When the (110) surface of MoSi2-type Au2Al [I4/mmm] (4.7 Å film) is calculated with LDA, the mean nearest-neighbour (NN) spacing is 2.713 Å, the slab thickness d between the centres of the outermost atoms is 2.493 Å and the separation of the closest pair of atoms is 2.713 Å. We ran PBEsol on a Cr1 N2 Ti1(110) slab [P4/mmm, no. 123] (4.2 Å slab) and found that its mean nearest-neighbour (NN) spacing is 1.966 Å, its slab thickness d between the centres of the outermost atoms is 2.287 Å and its separation of the closest pair of atoms is 1.948 Å. We ran PBEsol on a zinc blende gallium monophosphide(110) slab [F-43m, no. 216] (7.7 Å slab) and found that its mean nearest-neighbour (NN) spacing is 2.330 Å, its slab thickness d between the centres of the outermost atoms is 6.213 Å and its separation of the closest pair of atoms is 2.317 Å. We ran PBE on an orthorhombic LISe(010) slab (12.8 Å slab) and found that its mean nearest-neighbour (NN) spacing is 2.555 Å, its slab thickness d between the centres of the outermost atoms is 11.20 Å and its separation of the closest pair of atoms is 2.464 Å.